First-principles data

SCAN+rVV10 predicts that Pb substituting for Ga in Zr4GaAl (space group P4/mcc) (1 in 4) has an electronic density of states near the Fermi level (within about 0.4 eV) of 0.991 states/eV per atom.